Calculated properties

formula, symmetry, method, result
monoclinic TiSrSiO5, C2/c, r²SCAN, electronic part of the relative permittivity (ε_el) 4.13; min ω_opt(Γ) 20 1/cm; highest zone-centre vibrational frequency including the LO shift 986 1/cm; lowest polar phonon frequency 83 1/cm; static birefringence 9.54
trirutile zinc tantalate, -, r²SCAN, electronic part of the relative permittivity (ε_el) 5.10; min ω_opt(Γ) 28 1/cm; highest zone-centre vibrational frequency including the LO shift 890 1/cm
CaPtO3, Cmcm, r²SCAN, electronic part of the relative permittivity (ε_el) 6.39; minimum optical vibrational frequency 107 1/cm; highest zone-centre vibrational frequency including the LO shift 694 1/cm
monoclinic HfCaRb2O4, P2/c, r²SCAN, electronic part of the relative permittivity (ε_el) 3.42; min ω_opt(Γ) 60 1/cm; highest zone-centre vibrational frequency including the LO shift 614 1/cm
tetragonal PbSrS2, P4/mmm, r²SCAN, electronic part of the relative permittivity (ε_el) 8.64; min ω_opt(Γ) 13 1/cm; highest zone-centre vibrational frequency including the LO shift 258 1/cm; mean wavenumber of the polar vibrational modes 15 1/cm
LuZrO3Cl, P4/nmm, r²SCAN, electronic part of the relative permittivity (ε_el) 4.41
rhombohedral silver indium sulfide, R-3m, r²SCAN, electronic part of the relative permittivity (ε_el) 9.45; minimum optical vibrational frequency 62 1/cm; highest zone-centre vibrational frequency including the LO shift 280 1/cm; partial-Hessian vibrational wavenumber of Ag (other atoms frozen) 67 1/cm
trigonal Mg9Se8I2, P-3m1, r²SCAN, electronic part of the relative permittivity (ε_el) 5.35; min ω_opt(Γ) 15 1/cm; highest zone-centre vibrational frequency including the LO shift 370 1/cm; smallest eigenvalue of the total (electronic + ionic) static dielectric tensor 9.96
tetragonal zinc cyanamide, I-4m2, r²SCAN, electronic part of the relative permittivity (ε_el) 3.48; min ω_opt(Γ) 178 1/cm; highest zone-centre vibrational frequency including the LO shift 2263 1/cm
ZnP4O11, P21/c, r²SCAN, electronic part of the relative permittivity (ε_el) 2.48; minimum optical vibrational frequency 34 1/cm; highest zone-centre vibrational frequency including the LO shift 1410 1/cm; 1/ε_∞ − 1/ε_0 0.220
tetragonal PbRb2F4, I4/mmm, r²SCAN, electronic part of the relative permittivity (ε_el) 2.40
AgScMo2O8, P-3m1, r²SCAN, electronic part of the relative permittivity (ε_el) 3.72; min ω_opt(Γ) -41 1/cm; highest zone-centre vibrational frequency including the LO shift 981 1/cm